Q: What does rev-vdW-DF2 give for hexagonal ordered Ge0.5Si0.5C [P-6m2] (uniaxially strained by +1% along [11-20])?
A: The lowest q = 0 optical phonon frequency ν_opt (minus sign if imaginary) is 41.29 cm^-1.

Q: What does r2SCAN meta-GGA give for rhombohedral Pb4CdTe5 [R-3m]?
A: The lowest q = 0 optical phonon frequency ν_opt (minus sign if imaginary) is 22.70 cm^-1.

Q: What does r2SCAN meta-GGA give for cubic ordered Mg0.75Hg0.25S [P-43m] (at a pressure of 4 GPa)?
A: The lowest q = 0 optical phonon frequency ν_opt (minus sign if imaginary) is 47.81 cm^-1, the direction-averaged lattice contribution to the thermal conductivity at 300 K is 4.129 W/m·K and the κl,avg (300 K, no isotope scattering) is 4.196 W/m·K.

Q: What does MACE-MPA-0 (machine-learned potential) give for orthorhombic TaPt2 [Cmcm] (uniaxially strained by +0.75% along [100])?
A: The lowest q = 0 optical phonon frequency ν_opt (minus sign if imaginary) is 50.34 cm^-1.

Task: estimate the GFN1-xTB (tight binding) result for rock-salt InAs [Fm-3m] (-1.5% uniaxial strain along [110]).
Answer: lowest q = 0 optical phonon frequency ν_opt (minus sign if imaginary) 203.6 cm^-1

Task: estimate the DFT (PBEsol) result for orthorhombic Ca2Rh3Pt2B4 [Fmmm].
Answer: lowest q = 0 optical phonon frequency ν_opt (minus sign if imaginary) 99.03 cm^-1, λe-ph 0.395 and electron mean free path (EMFP) at 300 K 5.702 nm

Q: What does PET-MAD-S 1.6+D3(BJ) (machine-learned potential) give for rhombohedral ordered AlAs0.6Sb0.4 [R3m]?
A: The lowest q = 0 optical phonon frequency ν_opt (minus sign if imaginary) is 41.38 cm^-1.

Task: estimate the SevenNet-l3i5 (machine-learned potential) result for orthorhombic ordered Mg0.75Hg0.25Se [Cmmm].
Answer: lowest q = 0 optical phonon frequency ν_opt (minus sign if imaginary) 40.79 cm^-1

Task: estimate the MACE-MPA-0 (machine-learned potential) result for tetragonal CaCuRuGe2 [I-4m2].
Answer: lowest q = 0 optical phonon frequency ν_opt (minus sign if imaginary) 91.84 cm^-1

Task: estimate the DFT-LDA result for rhombohedral CsTlO2 [R-3m] (-2.25% biaxial strain parallel to (0001)).
Answer: lowest q = 0 optical phonon frequency ν_opt (minus sign if imaginary) 53.78 cm^-1, ⟨ε∞⟩ 5.485 and mean long-wavelength refractive index 2.342

Task: estimate the r2SCAN meta-GGA result for triclinic Ge3Se4O2 [P1].
Answer: lowest q = 0 optical phonon frequency ν_opt (minus sign if imaginary) 45.92 cm^-1, ⟨ε∞⟩ 6.382 and mean long-wavelength refractive index 2.526

Q: What does SevenNet-0 (machine-learned potential) give for monoclinic ordered Cd0.25Hg0.25Zn0.5S [Cm]?
A: The lowest q = 0 optical phonon frequency ν_opt (minus sign if imaginary) is 35.96 cm^-1.

Q: What does r2SCAN meta-GGA give for tetragonal Au5Cu4 [I4/mmm]?
A: The lowest q = 0 optical phonon frequency ν_opt (minus sign if imaginary) is 41.96 cm^-1.

Task: estimate the HSE06 hybrid DFT result for Ti2Au [I4/mmm].
Answer: lowest q = 0 optical phonon frequency ν_opt (minus sign if imaginary) 121.5 cm^-1

Task: estimate the r2SCAN meta-GGA result for cubic HfV2 (with the lattice vectors of TaV2) (remark: doubtful).
Answer: lowest q = 0 optical phonon frequency ν_opt (minus sign if imaginary) -43.27 cm^-1

Task: estimate the r2SCAN meta-GGA result for SnC6Si [P3m1].
Answer: lowest q = 0 optical phonon frequency ν_opt (minus sign if imaginary) 102.1 cm^-1